an adatom of O on free-standing monolayer 1T-HfSe2 by r2SCAN+rVV10 (remark: the same atoms are lower as another defect; not checked against measurements) → binding energy of the free neutral atom to the sheet (positive if bound) 3.63 eV
single chlorine atom adsorbed on a suspended GaS monolayer by HSE06 hybrid DFT (remark: not checked against measurements) → binding energy of the free neutral atom to the sheet (positive if bound) 1.15 eV
C adatom on a freestanding h-BN monolayer by HSE06 hybrid DFT (remark: not checked against measurements) → binding energy of the free neutral atom to the sheet (positive if bound) 0.89 eV
an adatom of Al on free-standing monolayer PdSe2 (pentagonal) by HSE06 hybrid DFT (remark: depends on the cell's size; not checked against measurements) → binding energy of the free neutral atom to the sheet (positive if bound) 3.33 eV
single Sn adatom on a freestanding 1T-SnS₂ monolayer by r2SCAN+rVV10 (remark: depends on the cell's size; not checked against measurements) → binding energy of the free neutral atom to the sheet (positive if bound) 2.58 eV
substrate-free 1L 2H-WS₂ with one Mo adatom by rev-vdW-DF2 (remark: the same atoms are lower as another defect; not checked against measurements) → binding energy of the free neutral atom to the sheet (positive if bound) 1.02 eV
an adatom of Ru on free-standing monolayer 2H-MoTe2 by rev-vdW-DF2 (remark: the same atoms are lower as another defect; not checked against measurements) → binding energy of the free neutral atom to the sheet (positive if bound) 3.03 eV
substrate-free 1L 2H-WSe₂ with one Mg adatom by rev-vdW-DF2 (remark: not checked against measurements) → binding energy of the free neutral atom to the sheet (positive if bound) 0.27 eV
an adatom of F on free-standing monolayer 1T-HfS2 by r2SCAN+rVV10 (remark: depends on the cell's size; not checked against measurements) → binding energy of the free neutral atom to the sheet (positive if bound) 2.49 eV
single Ti adatom on a freestanding 1T-PtSe₂ monolayer by r2SCAN+rVV10 (remark: the same atoms are lower as another defect; not checked against measurements) → binding energy of the free neutral atom to the sheet (positive if bound) 5.01 eV
substrate-free 1L 2H-MoS₂ with one Ge adatom by rev-vdW-DF2 (remark: not checked against measurements) → binding energy of the free neutral atom to the sheet (positive if bound) 1.35 eV
substrate-free 1L 2H-MoSe₂ with one Hf adatom by r2SCAN+rVV10 (remark: the same atoms are lower as another defect; not checked against measurements) → binding energy of the free neutral atom to the sheet (positive if bound) 2.45 eV
an adatom of Cl on free-standing monolayer SnS (puckered) by rev-vdW-DF2 (remark: not checked against measurements) → binding energy of the free neutral atom to the sheet (positive if bound) 2.32 eV
Sb adsorbed on a freestanding phosphorene monolayer by r2SCAN+rVV10 (remark: not checked against measurements) → binding energy of the free neutral atom to the sheet (positive if bound) 0.93 eV
single Ti adatom on a freestanding 1T-ZrSe₂ monolayer by rev-vdW-DF2 (remark: depends on the cell's size; not checked against measurements) → binding energy of the free neutral atom to the sheet (positive if bound) 5.02 eV
single Al adatom on a freestanding 1T-SnSe₂ monolayer by rev-vdW-DF2 (remark: depends on the cell's size; not checked against measurements) → binding energy of the free neutral atom to the sheet (positive if bound) 4.31 eV